Computed values

Calculations on Pb₂AcPaS₆ (R3) with r2SCAN+rVV10 yield a mean Bader basin volume (Pb) of 25.9 Å³, a mean Bader basin volume (Ac) of 25.5 Å³, a mean Bader basin volume (Pa) of 19.1 Å³ and a mean Bader basin volume (S) of 32.1 Å³.